SrWO4 (space group C2/c), Rh at the W position (Rh_W), substituted fraction x = 1/4
functional: optB88-vdW
total spin magnetic moment of the cell: 1 μB
highest spin moment of any atom: 0.402 μB